DFT results

| formula | symmetry | theory | G_VRH [GPa] | E_VRH [GPa] | Poisson's ratio (Hill) | polycrystalline longitudinal sound velocity [km/s] | polycrystalline transverse sound velocity [km/s] | elastic-constant Debye temperature TD [K] |
|---|---|---|---|---|---|---|---|---|
| monoclinic NiAgCu2 | P2/m, #10 | EAM (force field) | 22.71 | 63.90 | 0.407 | 3.977 | 1.576 | 224.2 |